First-principles data

Calculations on La2O2Se in P-3m1 with r2SCAN+rVV10 yield a modulus of rigidity of 52 GPa and a Young's modulus of 133 GPa.
Calculations on Cmcm ScSi(001) on R-3c CaCO3(10-14) with r2SCAN+rVV10 (remark: this method failed a lab check: work of separation) yield a work of separation of 1.15 J/m2.
With r2SCAN+rVV10, we obtain for a vertical phosphorene/ZrNI heterostructure of monolayers an interlayer binding energy per unit area of 16.9 meV/Å², a d_int of 3.66 Å and an interface dipole of 0.117 eV.
With r2SCAN+rVV10, we obtain for Fm-3m Ni(111) on P3121 Se(10-10) a closest atomic contact across the interface of 2.25 Å and an interface dipole of 0.108 eV.
With r2SCAN+rVV10 with HSE06 band edges, we obtain for Pnnm InS(101) on I-42m Cu2ZnSiTe4(103) a band offset VBM(InS) − VBM(Cu₂ZnSiTe₄) of -0.714 eV and a band offset CBM(InS) − CBM(Cu₂ZnSiTe₄) of 0.296 eV.
Calculations on Im-3m Mo(110) on P2/c ScTaO4(110), fit 3 with r2SCAN+rVV10 (remark: this method failed a lab check: work of separation) yield a work of separation of 1.43 J/m2.
With r2SCAN, we obtain for AgCdAlTe₃ in I4̄2d, tetragonal a mean atomic volume of 32 A^3/atom.
With r2SCAN+rVV10 with HSE06 band edges, we obtain for YCuO₂ (112̄0) [P6₃/mmc] grown on ZnO (101̄0) [P6₃mc] a band offset VBM(YCuO₂) − VBM(ZnO) of 1.19 eV and a band offset CBM(YCuO₂) − CBM(ZnO) of 2.59 eV.
With r2SCAN+rVV10 with HSE06 band edges, we obtain for a vertical Mg(OH)₂/PbI₂ heterostructure of monolayers (remark: this method failed a lab check: barrier for holes) a band offset VBM(PbI₂) − VBM(Mg(OH)₂) of -1.12 eV.
Calculations on R-3c IrF3(01-12) on P63mc GaN(10-10) with r2SCAN+rVV10 yield a work of separation of 1.64 J/m2, a closest atomic contact across the interface of 1.86 Å and an interface dipole of 2.24 eV.
Calculations on WSSe on ZrSSe with r2SCAN+rVV10 with HSE06 band edges yield a band offset CBM(WSSe) − CBM(ZrSSe) of 1.58 eV.
Calculations on the Si₀.₁₂₅Ge₀.₈₇₅/In₀.₃₁₂₅Al₀.₃₁₂₅Ga₀.₃₇₅P₀.₈₇₅Sb₀.₁₂₅ interface, coherently strained to (110)-oriented Ge with HSE06 with spin–orbit coupling yield a band offset VBM(Si₀.₁₂₅Ge₀.₈₇₅) − VBM(In₀.₃₁₂₅Al₀.₃₁₂₅Ga₀.₃₇₅P₀.₈₇₅Sb₀.₁₂₅) of 0.769 eV, a theoretical energy gap of Si₀.₁₂₅Ge₀.₈₇₅ of 0.767 eV and a theoretical energy gap of In₀.₃₁₂₅Al₀.₃₁₂₅Ga₀.₃₇₅P₀.₈₇₅Sb₀.₁₂₅ of 1.79 eV.
With r2SCAN+rVV10 with HSE06 band edges, we obtain for ZnTe (110) [F4̄3m] grown on MgTi₂O₅ (001) [Cmcm] a band offset VBM(ZnTe) − VBM(MgTi₂O₅) of 2.25 eV and a band offset CBM(ZnTe) − CBM(MgTi₂O₅) of -0.168 eV.
With r2SCAN+rVV10 with HSE06 band edges, we obtain for α-In₂Se₃ monolayer (tetrahedral In down) in contact with Ag (110) (remark: this method failed a lab check: a barrier's change between two contacts, against spectra) a φBn of 0.0994 eV and a φBp of 1.44 eV.
With r2SCAN+rVV10 with HSE06 band edges, we obtain for a vertical SiH/phosphorene heterostructure of monolayers a band offset CBM(SiH) − CBM(phosphorene) of 1.21 eV.
Calculations on YPt₂ (110) [Fd3̄m] on top of ZrGeTe₄ (010) [Cmc2₁] with r2SCAN+rVV10 with HSE06 band edges (remark: this method failed a lab check: a barrier's change between two metals on one substrate) yield a φBn of 0.100 eV and a φBp of 0.538 eV.
With r2SCAN+rVV10 with HSE06 band edges, we obtain for a vertical PtSSe/MoSeS heterostructure of monolayers a band offset CBM(PtSSe) − CBM(MoSeS) of 0.425 eV.
With r2SCAN+rVV10 with HSE06 band edges, we obtain for Fm-3m ZrO2(111) on P-3m1 La2O2Se(0001) a band offset VBM(ZrO₂) − VBM(La₂O₂Se) of -2.02 eV and a band offset CBM(ZrO₂) − CBM(La₂O₂Se) of -0.288 eV.
Calculations on As₂Te₃ (201) [C2/m] on an InGaSb₂ (001) [P4̄m2] [zincblende (100)] substrate with r2SCAN+rVV10 yield a work of separation of 0.417 J/m2, a closest atomic contact across the interface of 2.71 Å and an interface dipole of 0.210 eV.
Calculations on P4/mmm TiAl(110) on I4/mmm Sr3Ti2O7(001) with r2SCAN+rVV10 with HSE06 band edges (remark: this method failed a lab check: a barrier's change between two metals on one substrate) yield a φBn of 0.0459 eV and a φBp of 3.41 eV.
With HSE06 with r2SCAN's spin-orbit shift, we obtain for a vertical Bi₂Te₂S/SnSe₂ heterostructure of monolayers a theoretical energy gap of SnSe₂ of 1.45 eV.
With r2SCAN+rVV10, we obtain for MgS (100) [Fm3̄m] on a PbTiO₃ (100) [P4mm] substrate a work of separation of 0.694 J/m2, a closest atomic contact across the interface of 2.09 Å and an interface dipole of 0.476 eV.
With r2SCAN+rVV10, we obtain for P63/mmc Ru(10-11) on C2/c ZnSiO3(110), fit 3 (remark: this method failed a lab check: work of separation) a work of separation of 1.74 J/m2.
Calculations on Al₂O₃ (112̄3) [R3̄c] grown on CdP₂ (100) [Pna2₁] with r2SCAN+rVV10 with HSE06 band edges yield a band offset VBM(Al₂O₃) − VBM(CdP₂) of -3.03 eV and a band offset CBM(Al₂O₃) − CBM(CdP₂) of 3.04 eV.